DFT (r2SCAN) run on monoclinic Np2LiF8 (C2/m) finished: minimum lithium–fluorine bond distance d_min = 1.96 Å, minimum neptunium–fluorine bond distance d_min = 2.29 Å